crystal  system  method  remark  Ti 2p3/2 core-level binding energy (CLBE, Fermi-level reference, aligned to one measured peak) [eV]
bare TiN(100)  surface Ti atom (bonded to 5 N, and to Si of the adsorbate; level with the adsorbate-free surface's top heavy atom) beside intact adsorbed SiH2I2, coverage 0.86 per nm²  PBEsol ΔSCF on r2SCAN+rVV10 geometries  its lab check passed, but had no case like this; partly dissociated, with a bond stretched by over 18%; its calibration, in a metal, may not carry over  454.80